Computed values

With vdW-DF-C09, we obtain for Nb substituting for Sc in Sc3Ir2CoSn3 in P-62m (1 in 9) (remark: doubtful: it includes the strain energy of another functional's geometry) a substitution energy of 1.17 eV.
Calculations on Cd substituting for In (site 2 of 2) in Mg12PtIn3 in P4/mmm (1 in 6) with HSE06 yield a density of states within about 0.4 eV of the Fermi level of 0.363 states/eV per atom.